DFT results

monoclinic zirconium(IV) oxide, Si_Zr-H_i complex, charge 0, spin 1/2, about C1 symmetry, nucleus: Zr with 7 O at 2.04 to 2.27 Å, 3.37 Å from the atom with the most spin
functional: DD-PBE0 on HSE06 geometries
remark: this charge is never the stable one; the isotropic part lacks core polarization
Zr-91 spin-dipolar hyperfine constant A_dip (A∥ = A_iso + 2A_dip): -1.13 MHz